formula; symmetry; system; method; remark; result; measured
La2TiScO6; P4/mmm, tetragonal; -; DFT-LDA; -; "density 6.350 g/cm³; mean distance to the nearest neighbour 2.115 Å; lattice constant a 3.936 Å; lattice constant c 7.876 Å; mean distance from the Sc site to its 6 nearest neighbours 1.986 Å"; -
RuCoIrPtSi8; Pmm2, orthorhombic; (001) biaxial strain, ε = -2.4%; DFT (PBEsol); -; "lattice constant a 3.762 Å; lattice constant b 5.789 Å; lattice constant c 7.943 Å; density 7.410 g/cm³; mean distance to the nearest neighbour 2.353 Å; shortest distance from Pt to its first shell of neighbours 2.462 Å"; -
ZrTi4N5; R-3m, rhombohedral; (10-10) biaxial strain, ε = +1.6%; DFT (PBE); -; strain normal to the (10-10) plane -1.022 %; -
Au3Ag2Sn; C2/m, monoclinic; (001) biaxial strain, ε = -0.5%; r2SCAN meta-GGA; -; "longest distance from Ag to its first shell of neighbours 3.548 Å; strain normal to the (001) plane 0.519 %"; -
LaIr3Si2; P6/mmm, hexagonal; (0001) biaxial strain, ε = -3%; DFT (PBE); doubtful; density of states within about 0.2 eV of the Fermi level 0.367 states/eV per atom; -
InP; R-3m; at 12 GPa; HSE06@PBE; -; computed band gap 0.92 eV; InP (phase not stated): band gap = 1.35 eV (p-type layer)
NaCuCl2; P4/mmm, tetragonal; -; PET-OMat-S (machine-learned potential); -; volume 19.3 Å³/atom; -
GaAl2Sb2As; P3m1; +3% biaxial strain in the (10-10) plane; PBEsol+D3(BJ); -; volume 27.5 Å³/atom; -
CuPt-ordered GaAlAs2; R3m, rhombohedral; -1.5% [0001] uniaxial strain; GFN1-xTB (tight binding); -; lowest optical phonon at the zone centre (negative if imaginary) 41.61 cm⁻¹; -
HfSe2; -; isolated sheet, in the HfS2 lattice; DFT-LDA; -; work function 5.34 eV; -
HfV2H4; I41/a, tetragonal; (001) biaxial strain, ε = -1.5%; r2SCAN meta-GGA; -; "density of states within about 0.4 eV of the Fermi level 0.428 states/eV per atom; energy relative to the unstrained cell 2.919 meV/atom; mean in-plane stress, positive in tension -3.637 GPa"; -
NaLiTa2O6; Amm2, orthorhombic; -; DFT (PBE); -; energy of formation -2.64 eV/atom; -